- ScHf2Zr2AlN2 in P3m1: GGA-PBE (remark: doubtful: it includes the strain energy of another functional's geometry) excess enthalpy over a mechanical mixture of P$\bar{6}$m2 ScHf$_4$AlN$_2$ and P$\bar{6}$m2 ScZr$_4$AlN$_2$ -8.140 meV atom⁻¹
- ScHf3ZrAlN2 in P3m1: PBE+rVV10L (remark: doubtful: it includes the strain energy of another functional's geometry) excess enthalpy over a mechanical mixture of P$\bar{6}$m2 ScHf$_4$AlN$_2$ and P$\bar{6}$m2 ScZr$_4$AlN$_2$ 2.063 meV atom⁻¹